DFT-HSE06 predicts that Na2MnN2 in Ibam has a theoretical band gap of 1.99 eV.
DFT-HSE06 predicts that RbKTe in Pnma, #62 has a theoretical band gap of 2.78 eV.
DFT-r2SCAN gives YMgAu in P-62m, #189 a theoretical band gap of 0.00 eV.
DFT-r2SCAN gives MgMnS2 in R3m, #160 a theoretical band gap of 2.49 eV.
DFT-HSE06 gives PdP4 in C2/c, #15 a theoretical band gap of 0.00 eV.
DFT-r2SCAN gives CaLaCu in Cmcm, #63 a theoretical band gap of 0.00 eV.
DFT-HSE06 gives C3H9BF3P in P2_1/m, #11 a theoretical band gap of 7.75 eV.
DFT-HSE06 gives CoIrGe in Pnma, #62 a theoretical band gap of 0.00 eV.